Calculated properties

Q: What does optB88-vdW//rev-vdW-DF2 give for surface-bound SiBr$_{2}$CH$_{3}$ on silicon-terminated Mo$_{5}$Si$_{3}$(110) (remark: the same calculation in rev-vdW-DF2 missed its lab check)?
A: The formation energy (against CH4(g), SiH4(g), HBr(g) and H2(g)) is -2.65 eV.

Q: What does HISS give for an O vacancy near the interface of Al2O3/SiO2 on Si(001) (2.6 Å into the amorphous SiO2 from interface 4, the lower (001) face of Si against SiO2, at a site bonded to 2 Si, Fermi level at the VBM of Si, against O2 molecules) (remark: one site in one model; the defect moves or rebonds away from this site; not checked against measurements)?
A: The formation energy (charge +2) is 5.76 eV and the formation energy (charge +1) is 6.28 eV.

Task: estimate the rev-vdW-DF2 result for AlH(hfac) adsorbed on Al/Cu-terminated η2-CuAl(001) (axes b < c < a) (hfac: hexafluoroacetylacetonate) (remark: this method missed its lab check; some starts fell apart, so it may be short-lived).
Answer: formation energy (against Al(s), H2O(g), CH4(g), HF(g) and H2(g)) 5.68 eV

Task: estimate the HISS result for an O vacancy near the interface of amorphous La2O3 on amorphous SiO2 (2.9 Å into the amorphous La2O3 from interface 2, at a site bonded to 4 La, Fermi level at the VBM of amorphous La2O3, against O2 molecules) (remark: one site in one model; includes a wider rearrangement of the stack; not converged with the cell's size; not checked against measurements).
Answer: formation energy (charge 0) 6.45 eV

Q: What does optB88-vdW//rev-vdW-DF2 give for adsorbed CHC(O)CHCC on Rh(100) (remark: the same calculation in rev-vdW-DF2 missed its lab check)?
A: The formation energy (against CH4(g), H2O(g) and H2(g)) is 5.83 eV.

Task: estimate the RPBE//rev-vdW-DF2 result for atomic N adsorbed on Al/Cu-terminated θ-CuAl2(101) (remark: the same calculation in rev-vdW-DF2 missed its lab check; the surface itself rearranges).
Answer: formation energy (against NH3(g) and H2(g)) 0.14 eV

Q: What does HISS give for H interstitial near the m-ZrO$_{2}$(001)/a-SiO$_{2}$ interface (interface 2, 6.8 Å deep in a-SiO$_{2}$, charge +1 with 1 O neighbours, charge -1 with 1 Si neighbours, Fermi energy at the m-ZrO$_{2}$ valence-band top, H$_{2}$-molecule reservoir) (remark: one site in one model; its depth differs with its charge; not checked against measurements)?
A: The formation energy (charge +1) is -3.21 eV.

Q: What does r2SCAN+rVV10//rev-vdW-DF2 give for N adatom on Ru(0001) precovered with 9.8 O atoms per nm² (supercell area of 1.02 nm²) (remark: the same calculation in rev-vdW-DF2 missed its lab check on clean surfaces)?
A: The formation energy (against NH3(g) and H2(g)) is 0.98 eV and the change in adsorption energy from the clean surface (positive if weaker) is 1.36 eV.

Task: estimate the HSE06 result for interstitial O in non-crystalline Ga-Zn oxide of metal ratio Ga:Zn = 5:1 (site whose relaxed geometry at charge 0 is a peroxide anion, neighbors Ga at 1.92 and 2.02 Å for one O, Zn at 1.99 Å and Ga at 2.05 Å for its partner, E$_{F}$ at the bottom of the conduction band, ½O$_{2}$ as reference) (remark: a learned potential made the glass; not checked against measurements, and a related check on crystals missed; a single hole may be bound too weakly; one site in one model).
Answer: formation energy (charge -1) -0.24 eV

Task: estimate the rev-vdW-DF2 result for SiH2I adsorbed on Si-terminated PtSi(011) (axes b < a < c) precovered with 17.7 Pt per nm² (1.58 nm² cell) (remark: this method missed its lab check on clean surfaces; the surface itself rearranges; an adsorbed state may be short-lived).
Answer: formation energy (against SiH4(g), HI(g) and H2(g)) -2.51 eV and change in adsorption energy from the clean surface (positive if weaker) -0.72 eV

Task: estimate the r2SCAN result for interstitial Cl in non-crystalline In-Zn oxide of metal ratio In:Zn = 2:1 (at a site where it relaxes in charge state -1 to a chloride ion with one Cl–Zn bond of 2.40 Å and two Cl–In bonds of 2.62 and 2.68 Å, Fermi level at the CBM, relative to ½Cl$_{2}$) (remark: a learned potential made the glass; not checked against measurements; one site in one model; includes a lasting rearrangement of the glass).
Answer: formation energy (charge -1) -0.69 eV

Task: estimate the HSE06 result for In-on-P substitution close to the interface of a pseudomorphic In$_{0.5}$Ga$_{0.5}$As layer on InP(001) (5.2 Å into the InP from interface 1, at a site bonded to 4 In, Fermi level at the VBM of In0.5Ga0.5As, against tetragonal In and black P) (remark: one site in one model; not converged with the cell's size; a hybrid's energy for a metal is a doubtful reference; not checked against measurements).
Answer: formation energy (charge +2) 3.08 eV

Q: What does rev-vdW-DF2 give for cyclo[C(CH$_{2}$CH$_{3}$)CH$_{2}$CH$_{2}$CHCH](ads) on NiAl(100), Al-terminated (remark: this method missed its lab check)?
A: The formation energy (against CH4(g) and H2(g)) is 4.32 eV.

Task: estimate the RPBE//rev-vdW-DF2 result for CHOH on CO-precovered Mo(110) (10.7 CO/nm²) (supercell area of 1.12 nm²) (remark: the same calculation in rev-vdW-DF2 missed its lab check on clean surfaces).
Answer: formation energy (against CH4(g), H2O(g) and H2(g)) 3.13 eV

Q: What does r2SCAN give for Al-site In near the a-Al$_{2}$O$_{3}$/a-InGaZn$_{4}$O$_{7}$ interface (0.9 Å into the amorphous Al2O3 from interface 2, at a site bonded to 5 O, Fermi level at the VBM of amorphous InGaZn4O7, against tetragonal In and fcc Al) (remark: one site in one model; not checked against measurements)?
A: The formation energy (charge 0) is 4.25 eV.

Q: What does HISS give for near-interface Al_Si in SiO$_{2}$/4H-SiC (polar faces) (1.3 Å into the amorphous SiO2 from interface 2, the C face, (000-1), of 4H-SiC against SiO2, at a site bonded to 1 C + 3 O, Fermi level at the VBM of 4H-SiC, against fcc Al and Si) (remark: one site in one model; a hybrid's energy for a metal is a doubtful reference; not checked against measurements)?
A: The formation energy (charge +1) is 1.84 eV, the formation energy (charge 0) is 2.21 eV and the formation energy (charge -1) is 2.88 eV.

Task: estimate the r2SCAN+rVV10//rev-vdW-DF2 result for Hf(HBr)N adsorbed on Hf/N-terminated HfN(100) (remark: the same calculation in rev-vdW-DF2 missed its lab check).
Answer: formation energy (against Hf(s), HBr(g), NH3(g) and H2(g)) -0.19 eV

Q: What does HSE06 give for interstitial H near the interface of Hf0.5Zr0.5O2/SiO2 on Si(001) (1.7 Å into the amorphous SiO2 from interface 2, the first interface of SiO2 with Hf0.5Zr0.5O2, bonded to 1 O at charge +1, bonded to 2 Hf at charge -1, Fermi level at the VBM of Si, against H2 molecules) (remark: one site in one model; not checked against measurements)?
A: The formation energy (charge +1) is -0.27 eV and the formation energy (charge 0) is 2.53 eV.

Task: estimate the r2SCAN result for interstitial H near the HfO$_{2}$/GaAs(001) interface, the GaAs being Ga-terminated (2.5 Å into the GaAs from interface 2, the lower cation-terminated (001) face of GaAs against HfO2, bonded to 1 As at charge +1, bonded to 1 Ga at charge -1, Fermi level at the VBM of GaAs, against H2 molecules) (remark: one site in one model; not checked against measurements).
Answer: formation energy (charge +1) 0.63 eV and formation energy (charge 0) 1.52 eV

Task: estimate the rev-vdW-DF2 result for CHCHCH adsorbed on Ni/Si-terminated NiSi(010) (axes b < a < c) (remark: this method missed its lab check).
Answer: formation energy (against CH4(g) and H2(g)) 2.72 eV

Task: estimate the rev-vdW-DF2 result for CCHCH2CHC adsorbed on Pt(111) (remark: this method missed its lab check).
Answer: formation energy (against CH4(g) and H2(g)) 4.37 eV

Task: estimate the HISS result for an O vacancy near the interface of amorphous SiO2 on β-Ga2O3(-201) (2.9 Å into the β-Ga2O3 from interface 1, at a site bonded to 4 Ga, Fermi level at the VBM of β-Ga2O3, against O2 molecules) (remark: one site in one model; not converged with the cell's size; not checked against measurements).
Answer: formation energy (charge +2) -2.38 eV and formation energy (charge -2) 13.89 eV

Task: estimate the optB88-vdW//rev-vdW-DF2 result for the SiBr$_{3}$–ScSi(010) adsorption system (scandium/silicon surface termination, Miller indices in the c < a < b setting) (remark: the same calculation in rev-vdW-DF2 missed its lab check).
Answer: formation energy (against HBr(g), SiH4(g) and H2(g)) -5.15 eV

Task: estimate the HISS result for interstitial O near the interface of HfO2/SiO2 on Si(001) (0.6 Å into the Si from interface 1, the upper (001) face of Si against SiO2, bonded to 2 Si at charge 0, Fermi level at the VBM of Si, against O2 molecules) (remark: one site in one model; the defect moves or rebonds away from this site; not converged with the cell's size; not checked against measurements).
Answer: formation energy (charge 0) -4.79 eV